MoV₃O₈ in Cm (at 3 GPa) was studied in DFT (r2SCAN), where its maximum distance from Mo to its first-shell neighbors equals 2.158 Å and its relative change in volume ΔV/V0 equals -1.561 %.
VMo₃C₂ in Pc (+2% biaxial strain in the (001) plane) was studied in DFT-PBEsol, where its maximum distance from Mo to its first-shell neighbors equals 2.141 Å and its out-of-plane strain normal to (001) equals -1.564 %.
Within r2SCAN+D3(BJ), Mo₂VReS₈ in Pmm2 (+2.4% biaxial strain in the (010) plane) is found to have a maximum distance from Mo to its first-shell neighbors of 2.427 Å and an out-of-plane strain normal to (010) of -0.367 %.
molybdite (molybdic anhydride) (+1% uniaxial strain along [100]) was studied in rev-vdW-DF2, where its maximum distance from Mo to its first-shell neighbors equals 1.946 Å and its strain averaged over the two transverse directions equals -0.085 %.
Within DFT-PBEsol, ordered W₀.₇₅Mo₀.₂₅O₃ in Pmm2 (-3% biaxial strain in the (001) plane) is found to have a maximum distance from Mo to its first-shell neighbors of 1.855 Å and an out-of-plane strain normal to (001) of 3.703 %.
TiMo₃C₄ in C2/m (-0.5% biaxial strain in the (001) plane) was studied in DFT-PBEsol, where its maximum distance from Mo to its first-shell neighbors equals 2.188 Å and its out-of-plane strain normal to (001) equals 0.309 %.
NbW2MoSe8 in Pmm2 (-1.5% biaxial strain in the (010) plane) was studied in PBE+D3(BJ), where its maximum distance from Mo to its first-shell neighbors equals 2.531 Å and its out-of-plane strain normal to (010) equals 0.602 %.
Ta₂Nb₂Mo₂C₃ in C2/m (-1.5% biaxial strain in the (001) plane) was studied in DFT-PBEsol, where its maximum distance from Mo to its first-shell neighbors equals 2.147 Å and its out-of-plane strain normal to (001) equals 0.856 %.
Within DFT-PBE, Ti₂HfMoC₄ in P2/m (+3.6% uniaxial strain along [001]) is found to have a maximum distance from Mo to its first-shell neighbors of 2.238 Å and a strain averaged over the two transverse directions of -0.729 %.
Within PBE+D3(BJ), ordered W₀.₅Mo₀.₅S₁.₂₅Te₀.₇₅ in Cm (-0.75% biaxial strain in the (010) plane) is found to have a maximum distance from Mo to its first-shell neighbors of 2.732 Å and an out-of-plane strain normal to (010) of 0.190 %.
ordered W₀.₂₅Mo₀.₇₅O₃ in Pm (+3% biaxial strain in the (001) plane) was studied in rev-vdW-DF2, where its maximum distance from Mo to its first-shell neighbors equals 2.252 Å and its out-of-plane strain normal to (001) equals -4.175 %.
Within PBE+D3(BJ), Mo₃ReS₈ in Pmm2 (+1% uniaxial strain along [010]) is found to have a maximum distance from Mo to its first-shell neighbors of 2.439 Å.
Within rev-vdW-DF2, ordered W₀.₅Mo₀.₅SeTe in Cm (-2.4% uniaxial strain along [010]) is found to have a maximum distance from Mo to its first-shell neighbors of 2.733 Å and a strain averaged over the two transverse directions of 0.485 %.
Within rev-vdW-DF2, ordered W₀.₂₅Mo₀.₇₅Te₂ in Pmm2 (-0.8% biaxial strain in the (010) plane) is found to have a maximum distance from Mo to its first-shell neighbors of 2.729 Å and an out-of-plane strain normal to (010) of 0.404 %.
HfMoPt₈ in P1̄ (+2.4% uniaxial strain along [001]) was studied in DFT-PBEsol, where its maximum distance from Mo to its first-shell neighbors equals 2.819 Å and its strain averaged over the two transverse directions equals -0.763 %.
Within DFT (r2SCAN), ordered W₀.₁₂₅Mo₀.₈₇₅N in Cm (-3% biaxial strain in the (010) plane) is found to have a maximum distance from Mo to its first-shell neighbors of 2.222 Å and an out-of-plane strain normal to (010) of 3.213 %.
Within DFT-PBEsol, Mo2RhPt in Pmm2 is found to have a maximum distance from Mo to its first-shell neighbors of 2.785 Å.
Within DFT-PBEsol, W₂MoSi₆ in C222 (+0.5% biaxial strain in the (010) plane) is found to have a maximum distance from Mo to its first-shell neighbors of 2.664 Å and an out-of-plane strain normal to (010) of -0.251 %.
Within DFT-PBEsol, ordered W₀.₅Mo₀.₅ in Cmmm (+0.8% biaxial strain in the (100) plane) is found to have a maximum distance from Mo to its first-shell neighbors of 2.733 Å and an out-of-plane strain normal to (100) of -0.600 %.
W2Mo2Se7Te in Pm (+1% biaxial strain in the (001) plane) was studied in PBE+D3(BJ), where its maximum distance from Mo to its first-shell neighbors equals 2.543 Å and its out-of-plane strain normal to (001) equals -0.409 %.
ordered TaW₀.₅Mo₀.₅P₂ in Pmm2 was studied in DFT (r2SCAN), where its maximum distance from Mo to its first-shell neighbors equals 2.467 Å.
Within rVV10, ordered W₀.₅Mo₀.₅O₃ in P2₁/m (+2% biaxial strain in the (001) plane) is found to have a maximum distance from Mo to its first-shell neighbors of 2.210 Å and an out-of-plane strain normal to (001) of -2.821 %.
WMo₂ in Fmmm (+1% biaxial strain in the (100) plane) was studied in DFT-PBE, where its maximum distance from Mo to its first-shell neighbors equals 2.762 Å and its out-of-plane strain normal to (100) equals -0.688 %.
ordered W₀.₅Mo₀.₅Te₂ in C2/m (+1.6% uniaxial strain along [001]) was studied in rev-vdW-DF2, where its maximum distance from Mo to its first-shell neighbors equals 2.747 Å and its strain averaged over the two transverse directions equals -0.322 %.
Within rev-vdW-DF2, ordered MoS₁.₂₅Se₀.₂₅Te₀.₅ in Cm (-1.5% biaxial strain in the (100) plane) is found to have a maximum distance from Mo to its first-shell neighbors of 2.714 Å and an out-of-plane strain normal to (100) of 0.906 %.
Within DFT-PBE, WMoGeSi3 in Amm2 (+3% uniaxial strain along [100]) is found to have a maximum distance from Mo to its first-shell neighbors of 2.701 Å and a strain averaged over the two transverse directions of -0.386 %.
Within DFT (r2SCAN), W₅MoN₆ in Imm2 (+3% biaxial strain in the (001) plane) is found to have a maximum distance from Mo to its first-shell neighbors of 2.560 Å and an out-of-plane strain normal to (001) of -1.638 %.
Within DFT (r2SCAN), TaW₃Mo₂ in Cm (-1% uniaxial strain along [010]) is found to have a maximum distance from Mo to its first-shell neighbors of 2.774 Å and a strain averaged over the two transverse directions of 0.310 %.
Within DFT (LDA), NbW2MoSi8 in P2/m (+0.5% biaxial strain in the (010) plane) is found to have a maximum distance from Mo to its first-shell neighbors of 2.638 Å and an out-of-plane strain normal to (010) of -0.369 %.
NbW₃Mo₂ in Amm2 (+0.75% uniaxial strain along [010]) was studied in DFT (r2SCAN), where its maximum distance from Mo to its first-shell neighbors equals 2.775 Å and its strain averaged over the two transverse directions equals -0.216 %.
ordered W₀.₅Mo₀.₅Se₂ in Pmmn was studied in PBE+D3(BJ), where its maximum distance from Mo to its first-shell neighbors equals 2.532 Å.
NbMo₃Se₈ in Pmm2 was studied in r2SCAN+D3(BJ), where its maximum distance from Mo to its first-shell neighbors equals 2.538 Å.